At the DFT (r2SCAN) level, a Zn atom (neighbours O at 1.87, 1.90 and 1.93 Å; nearest metal In at 2.99 Å; 1.94 Å from the defect) at an O vacancy (charge +2; the missing O was bonded to 1 In and 3 Zn; nearest metals Zn at 1.9 Å, Zn at 2.1 Å, In at 2.6 Å, Zn at 2.9 Å and Ga at 3.3 Å) in a-InGaZnO4 model prepared by cooling at 270 K/ps (remark: such values missed their lab check; a learned potential made the glass; includes a lasting rearrangement of the glass) shows a ⁶⁷Zn NQCC (C_Q) of 49.4 MHz and a η_Q of 0.25.